Task: estimate the r2SCAN result for an O atom (neighbours Ga at 1.82 Å (which has 4 O), Ga at 1.84 Å (4 O), Zn at 2.05 Å (6 O); 2.88 Å from the defect) at an O vacancy (charge 0; the missing O was bonded to 2 Ga and 1 Zn; nearest metals Ga at 1.1 Å, Zn at 2.1 Å, Ga at 2.8 Å, Ga at 3.0 Å and Ga at 3.2 Å) in InGaZnO4 (amorphous) (remark: such values missed their lab check; a learned potential made the glass; the sign means little, as η is near 1).
Answer: quadrupole coupling C_Q of ¹⁷O 5.56 MHz and field-gradient asymmetry η 0.91